First-principles data

monoclinic ZrO2 [P21/c], interstitial Na | r2SCAN (remark: a lower state may be missing) | N_unpaired (q = +1) 0.0 | N_unpaired (q = 0) 1
4H-SiC, C-site vacancy next to a B-on-Si substitution, 4H polytype, charge 0, spin 1/2, on the hexagonal site of C and the quasi-cubic site of Si, about Cs symmetry, nucleus: Si with 4 C at 1.88 Å, 3.04 Å from the atom with the most spin, mean of 2 alike | HSE06 (remark: the isotropic part lacks core polarization) | isotropic hyperfine interaction with the ²⁹Si nucleus -25.7 MHz | A_dip(²⁹Si) (A∥ = A_iso + 2A_dip) -2.17 MHz
an O vacancy with added H near the interface of amorphous HfO2 on amorphous InGa3Zn2O8, 2.5 Å into the amorphous InGa3Zn2O8 from interface 1 | HISS (remark: one site in one model; the passivant doesn't stay bonded at the defect; not checked against measurements) | hydrogen binding energy (positive when bound, relative to the free atom) for a charge-conserving reaction at q = +1 3.10 eV
a 4-atom Mo cluster on monolayer 1T-HfS2, lowest form found, unreacted with the surface | HSE06+D3(BJ)//r²SCAN+rVV10 (remark: the same calculation in r2SCAN+rVV10 missed its lab check; rests on an intact structure that is metastable against reacting with the surface; the program warned about an electronic state) | energy released per atom when isolated adatoms aggregate into the cluster (positive if exothermic) 0.16 eV | average binding energy per atom of the supported cluster, free-atom reference (positive = bound) 3.47 eV | fragmentation energy, N → 2 + 2 atoms, both fragments adsorbed 2.36 eV
rutile GeO2 [P42/mnm], Sn on Ge's site, neutral, 1e20 defects/cm³ | r²SCAN + T-matrix and Boltzmann transport (remark: this method missed its lab check) | κL (⊥ c, 300 K) 38.5 W m-1 K-1 | lattice thermal conductivity along the c axis at 300 K 61.8 W m-1 K-1
amorphous In-Ga-Zn oxide (In:Ga:Zn = 2:1:1), O atom (bonded to 4 In; 2.99 Å from the defect) at interstitial H (charge -1; as H on metal; nearest metals In at 1.8 Å, In at 1.9 Å, Ga at 2.8 Å, In at 3.4 Å and Ga at 3.5 Å) | r2SCAN (remark: not checked against measurements; a learned potential made the glass; usually not the lowest form at this charge; without the cell's charged background, about 0.2 eV higher per unit of positive charge; with the core hole its sign may differ) | initial-state contribution to the O 1s binding energy shift from the average over O atoms in the defect-free film -0.20 eV | initial-state O 1s core-level shift (CLS) from the same atom's binding energy in the pristine structure -0.14 eV
low-density amorphous InGaZnO₄ (5.24 g/cm³), In atom (bonded to 5 O; 3.33 Å from the defect) at interstitial H (charge -1; as H on metal; nearest metals Zn at 1.8 Å, In at 1.9 Å, Zn at 2.7 Å, Ga at 2.7 Å and In at 2.8 Å) | HSE06 on r²SCAN geometries (remark: such values missed their lab check, which had only other elements; a learned potential made the glass; usually not the lowest form at this charge; includes a lasting rearrangement of the glass) | ¹¹⁵In quadrupole coupling C_Q (eQV_zz/h) -250 MHz
aqueous cleavage of the Si-Si bond of SiH(OSiH3)(SiH3)-SiH3 (a cluster model of silicon's native oxide) by water, model with 3 extra explicit waters, reacting associatively in pure water | ωB97M-V/SMD//B3LYP-D4 (remark: this method missed its lab check) | largest free energy barrier at 25 °C measured from the reactants or any preceding minimum 106.2 kJ/mol | base-10 logarithm of the per-bond Eyring rate (s⁻¹) in neat water at 25 °C -5.8
amorphous ZrO2 on amorphous Al2O3, O atom (bonded to 1 H at 1.00 Å and 2 Al at 1.80 to 1.82 Å; bonded to the added H; 2.9 Å into the amorphous Al2O3 from the interface) at interstitial H (charge +1; 2.2 Å into the amorphous Al2O3 from the interface) in a stack | HSE06 (remark: one small model of the interface; includes a wider rearrangement of the stack) | net charge on O from ground-state IAO population analysis -0.80 e
free pair of neutral beryllium and arsenic atoms, zero of energy at infinitely separated atoms, lowest electronic state obtained | scalar-relativistic ωB97M-V (remark: not checked against measurements) | interaction energy at a separation of 1.4 Å 5.084 eV | interaction energy at a separation of 1.5 Å 2.596 eV | interaction energy at a separation of 1.6 Å 0.975 eV | interaction energy at a separation of 1.8 Å -0.580 eV | interaction energy at a separation of 2 Å -0.935 eV
unsupported (001) nanosheet comprising 5 cationic layers of t-HfO₂ (P42/nmc), bare slab, Miller indices for a 3.6 × 3.6 × 5.2 Å cell | r²SCAN+rVV10 (remark: not checked against measurements; it may have no barrier to the lower form; only metastable) | effective CN in cation plane 1, numbered from the surface inward and averaged over both faces 4.6 | effective CN in cation plane 2, numbered from the surface inward and averaged over both faces 5.8 | effective CN in cation plane 3, numbered from the surface inward and averaged over both faces 6.1
adsorbate-free Ru(0001), reaction MoO2Cl* → MoO2* + Cl* (further dissociation; following MoO2Cl2 → MoO2Cl* + Cl*; the grafted Mo is bonded to three Ru of the surface), lateral cell area of 1.01 nm² | r²SCAN+rVV10 (remark: not checked against measurements) | reaction energy (ΔE_rxn) 0.29 eV | ΔE_rxn, product at the best site found 0.23 eV
gas-phase reaction TiCl3(NMe2) → TiCl2(NMe2) + Cl | ωB97M-V//PBE0-D3(BJ) | bond dissociation enthalpy at 298 K 383.4 kJ/mol | Gibbs free energy change of the reaction at 298 K and 1 bar 343 kJ/mol | Gibbs free energy change of the reaction at 500 K and 1 bar 316 kJ/mol | Gibbs free energy change of the reaction at 700 K and 1 bar 288 kJ/mol
gas-phase ion-pair process e⁻ + PtO(OH) → PtO⁺ + OH⁻ + e⁻ | PBE0-D3(BJ)//ωB97X-D3(BJ) (remark: not checked against measurements) | Eth (thermochemical, 0 K) 11.56 eV
near-interface Ge dangling bond backed by three Ge, GeO₂ on Ge(001), 0.9 Å into the Ge from interface 1, total charge 0, reaction: Ge-H + H2O → Ge-OH + H2 | HISS (remark: one path at one site in one model; the products have a lower arrangement; not checked against measurements) | product-state energy referenced to the isolated neutral passivated defect and gaseous H₂O 1.08 eV
surface reaction HCOOH(ads) + F(ads) → HCOO(ads) + HF(ads) on Ir(111) bearing 11.6 preadsorbed F per nm², lateral cell area: 1.03 nm² | harmonic transition-state theory on optB88-vdW//rev-vdW-DF2 (remark: the same calculation in rev-vdW-DF2 missed its lab check on clean surfaces' barriers; only an estimate, as no saddle converged; may be too fast, as any rise to the separated fragments isn't counted) | base-10 logarithm of the per-site forward rate constant in s⁻¹ at 200 °C and unit coverages 7.8 | base-10 logarithm of the per-site forward rate constant in s⁻¹ at 300 °C and unit coverages 8.8 | base-10 logarithm of the per-site forward rate constant in s⁻¹ at 400 °C and unit coverages 9.6
diamond (C), Ag at a substitutional site | HSE06 | most positive stable charge state 2 e | lowest stable net charge -2 e
As_2O≡Ga• centre near the interface of Al₂O₃ on Ga-terminated GaAs(001), 0.8 Å into the GaAs from interface 1, the upper cation-terminated (001) face of GaAs against Al2O3, total charge 0, reaction: Ga• + H2O → Ga-OH + H | HSE06 + transition-state theory with a kT/h prefactor (remark: one path at one site in one model; the released atom ends up bonded, not free; an end point may not be fully relaxed; more than one step, with one saddle converged; the products have a lower arrangement; not checked against measurements) | log10(k_rev/s⁻¹) with zero-point energy correction at 125 °C 8.0 | log10(k_rev/s⁻¹) with zero-point energy correction at 400 °C 10.2
α-cristobalite SiO₂(101) with 4.9 Q3 silanols (single Si-OH) per nm², reaction O-WF5* + Si2H6 → O-WHF4* + SiH2(SiH3)F (ligand swap with a co-reactant; following O-H* + WF6 → O-WF5* + HF; the grafted W is bonded to one O of the surface), lateral cell area of 1.63 nm² | transition-state theory on r²SCAN+rVV10 (remark: not checked against measurements) | base-10 logarithm of the rate constant (s⁻¹) at 300 °C, with the adsorbed state as the initial state 1.9 | base-10 logarithm of the rate constant (s⁻¹) at 400 °C, with the adsorbed state as the initial state 3.3
amorphous 5:1:3 indium-gallium-zinc oxide, O atom (bonded to 2 In and 1 Ga at 1.80 to 2.19 Å), defect-free, melt-quenched sample 1 | r2SCAN (remark: such values missed their lab check; a learned potential made the glass) | C_Q(¹⁷O) 4.04 MHz | asymmetry ηQ of the quadrupole coupling tensor 0.46
ZB InP, Li-on-In substitution, spin magnetic moments of 0 and 1 μB in charge states 0 and -1, respectively | HISS (remark: one vibration describes it poorly; from an extrapolated curve; such values missed their lab check) | HR factor, q = 0, starting at the q = -1 geometry 40
zinc-blende AlAs [F4̄3m, cubic], O-on-As substitution, charge state +1, off-center O, free-carrier scattering neglected, defect concentration 1×10²⁰ cm⁻³, 300 K, RTA | r²SCAN + T-matrix and Boltzmann transport (remark: this method missed its lab check on dopants that give free carriers; the defect's scattering is probably a little low) | vibrational frequency below which modes carry 50% of the phonon heat flux 1.5 THz | cutoff phonon mean free path for 50% accumulation of κ_lat 360 nm
RhF₆_ads + BH₂_ads → RhF₅_ads + BH₂F_ads over Rh(111) | harmonic transition-state theory on rev-vdW-DF2 (remark: this method missed its lab check on barriers; further bonds break past the saddle) | base-10 logarithm of the per-site forward rate constant in s⁻¹ at 200 °C and unit coverages 8.6 | base-10 logarithm of the per-site forward rate constant in s⁻¹ at 300 °C and unit coverages 9.4 | base-10 logarithm of the per-site forward rate constant in s⁻¹ at 400 °C and unit coverages 9.9 | log10 of the backward rate constant in site⁻¹ s⁻¹ at 300 °C and unit coverages 2.3
O vacancy holding one H in amorphous Ga-Zn oxide (Ga:Zn = 1:1), one H–Ga bond (1.59 Å) and one H–Zn bond (2.17 Å), first O neighbour of H at 2.80 Å, defect in the +1 charge state | r2SCAN (remark: a learned potential made the glass; this method's wavenumbers just missed their lab check) | ω_max of H (harmonic) 1770 cm-1 | Bader net charge on hydrogen -0.44 e